crystal & symmetry & method & result \\
\hline
In₂Rh & Fm3̄m, #225 & SCAN & computed band gap 0.0 eV \\
Cs₂SI₃ClBr₂ & Fmm2, #42 & PET-MAD-S 1.6 (machine-learned potential) & shear modulus (Hill average) 5.51 GPa; Young's modulus (Hill average) 14.16 GPa; highest zone-centre vibration of the computed cell 287.4 cm⁻¹; energy of mixing from Cs2SCl4Br2 and Cs2SI4Br2 in the I4/mmm structure 13.76 meV/atom; Poisson's ratio (Hill average) 0.286; longitudinal speed of sound in a polycrystal 2.080 km/s \\